DFT results

Q: What does r2SCAN meta-GGA give for Zr₂TlB₃ (P-3m1)?
A: The density is 8.45 g cm⁻³, the energy above the convex hull of competing phases is 64 meV/atom, the cohesive energy E_c is 6.11 eV atom⁻¹ and the electronic density of states at the Fermi level N(E_F) is 0.32 per eV per atom.

Task: estimate the r2SCAN+U result for CuMo₂O₇ (P-1).
Answer: density 4.33 g cm⁻³ and energy above the convex hull of competing phases 32 meV/atom

Q: What does r2SCAN meta-GGA give for La₂Co (I4/mcm) (no spin)?
A: The density is 7.12 g cm⁻³, the cohesive energy E_c is 4.07 eV atom⁻¹ and the electronic density of states at the Fermi level N(E_F) is 1.051 per eV per atom.

Q: What does r2SCAN meta-GGA give for Ba₂LuHfHO₅ (Pma2)?
A: The density is 7.75 g cm⁻³, the energy above the convex hull of competing phases is 15 meV/atom and the cohesive energy E_c is 6.28 eV atom⁻¹.

Q: What does r2SCAN meta-GGA give for KBi3O5 (Pc)?
A: The density is 7.38 g cm⁻³, the energy above the convex hull of competing phases is 74 meV/atom and the cohesive energy E_c is 3.75 eV atom⁻¹.

Task: estimate the rev-vdW-DF2 result for KXe₃₄Cl (P-6m2).
Answer: density 3.70 g cm⁻³ and energy above the convex hull of competing phases 88 meV/atom

Q: What does r2SCAN meta-GGA give for Os₂TaSi (Fm-3m)?
A: The density is 16.92 g cm⁻³, the energy above the convex hull of competing phases is 271 meV/atom, the cohesive energy E_c is 7.40 eV atom⁻¹ and the electronic density of states at the Fermi level N(E_F) is 0.92 per eV per atom.

Q: What does r2SCAN+rVV10 give for fcc indium?
A: The density is 7.43 g cm⁻³, the energy above the convex hull of competing phases is 0 meV/atom, the cohesive energy E_c is 2.65 eV atom⁻¹ and the electronic density of states at the Fermi level N(E_F) is 0.43 per eV per atom.
In experiments on In (A6, I4/mmm), the density is 7.31 g/cm³ (298 K). In experiments on In (I4/mmm), the cohesive energy is 2.49 eV per atom (heat of sublimation).

Task: estimate the r2SCAN+D4 result for HfNb₉C₂P₇SBr (R3m).
Answer: density 6.83 g cm⁻³ and energy above the convex hull of competing phases 29 meV/atom

Task: estimate the r2SCAN meta-GGA result for Mn₃Al₂Si₄ (C2).
Answer: density 5.17 g cm⁻³, energy above the convex hull of competing phases 82 meV/atom and cohesive energy E_c 4.16 eV atom⁻¹

Q: What does r2SCAN+rVV10 give for CoZn₃ (Pm-3m)?
A: The density is 8.46 g cm⁻³, the energy above the convex hull of competing phases is 46 meV/atom, the cohesive energy E_c is 2.53 eV atom⁻¹ and the electronic density of states at the Fermi level N(E_F) is 0.54 per eV per atom.

Q: What does r2SCAN meta-GGA give for NaLiBe₃O₄ (C2/m)?
A: The density is 2.48 g cm⁻³, the energy above the convex hull of competing phases is 114 meV/atom and the cohesive energy E_c is 5.30 eV atom⁻¹.